Calculated properties

DFT-PBEsol gives a W(Co) center in CsCl-type cobalt monosilicide (with 3.7% tungsten) an electronic density of states near the Fermi level (within about 0.4 eV) of 0.697 states/eV per atom, a spin polarization near the Fermi level of -23.07 %, a total magnetic moment per cell of 9.724 μ_B and a largest atomic spin magnetic moment of 0.399 μ_B.

DFT-r2SCAN predicts that a neutral La vacancy (next to 4 Bi and 8 La) in La6SnBi [P4/mmm] (32-atom cell) has an average nearest-neighbor outward relaxation at the defect site of -0.092 Å and a maximum host-atom displacement of 0.163 Å.

HSE12+SOC predicts that the (110) face of TiNi2Ga intermetallic [P4/mmm] (slab thickness = 4.3 Å) has an electronic density of states near the Fermi level (within about 0.2 eV) of 0.383 states/eV per atom.

HISS gives the (11-20) face of Pt3Ag intermetallic [R-3m] (slab thickness = 8.3 Å) (remark: doubtful: it includes the strain energy of another functional's geometry) an E_surf of 1.87 J/m2.

DFT-HSE06 predicts that Sc substituting for Y in La5Y3Sb8 [R-3m] (1 in 6) has a calculated electronic gap between occupied and empty levels of 0.000 eV.

DFT-PBEsol predicts that Cu2CoSiO5 [C2/m] has a magnetic moment of 0.32 μB/atom.

DFT-r2SCAN predicts that a Zr(La) center in MgLa2Zn intermetallic [P4/mmm] (1 out of 16) has an electronic density of states near the Fermi level (within about 0.4 eV) of 0.890 states/eV per atom.

DFT-r2SCAN gives the (100) surface of CdHg2Zn2Se5 [Imm2] (4.2 Å film) a calculated energy band gap of 1.67 eV.

r2SCAN0 predicts that a Br(S) center (next to 3 Mo) in WMoSTe3 [P3m1] (1 out of 6) has a calculated largest energy gap near the Fermi level of 0.454 eV and a calculated electronic gap between occupied and empty levels of 0.000 eV.

DFT-r2SCAN predicts that a Co(Rh) center (14-fold site) in scandium iron rhodium boride Sc2FeRh5B2 [P4/mbm] (1 out of 20) (remark: doubtful: it includes the strain energy of another functional's geometry) has an energy of substitution of 0.82 eV.

r2SCAN-L predicts that the rubidium lithium mercury fluoride Rb2LiHgF6 [Fm-3m] has an atomic volume of 15.1 Å^3/atom.

DFT-PBEsol gives a slab model of the (010) surface of yttrium iridium germanide Y2IrGe (~8 Å thick, indexed on the ordered crystal's axes) a unit-cell parameter a of 5.735 Å, a unit cell dimension b of 7.908 Å, a nearest-neighbor distance averaged over all atoms of 2.657 Å and a thickness excluding van der Waals radii of 6.349 Å.